Computed values

| Compound | Space group | Functional | ρ_calc [g/cm³] | Average nearest-neighbour interatomic distance [angstrom] | Length of lattice vector a [angstrom] | Lattice constant c [angstrom] | ⟨dNN⟩ (C site, 2-fold coordination) [angstrom] |
|---|---|---|---|---|---|---|---|
| BaAgC₂ | P4/mmm | DFT (r2SCAN) | 5.798 | 2.322 | 4.159 | 4.457 | 2.080 |